Computed values

Compound & Symmetry & Case & Theory & Result & measured \\
\hline
SrAu2O4 & I41/a & - & PBE+D3 & ΔH$_{f}$ -1.19 eV atom⁻¹ & - \\
In2GaAl2P5 & Cm & neutral Al vacancy (site 2 of 2), 30-atom cell, from the pure elements & r2SCAN & ΔE$_{f}$ 5.33 eV & - \\
3R-niobium diselenide & R3m & - & optB86b-vdW & calculated energy gap 0.00 eV & NbSe2 (trigonal prismatic polymorph): band gap = 0 eV (a metal, no gap) \\
ordered Ge$_{0.5}$Si$_{2}$Sn$_{0.5}$C$_{2}$ & Cm & neutral missing C atom (site 2 of 4), 30-atom supercell, referenced to the pure elements & MACE-MPA-0 (machine-learned potential) & ΔE$_{f}$ 2.00 eV & - \\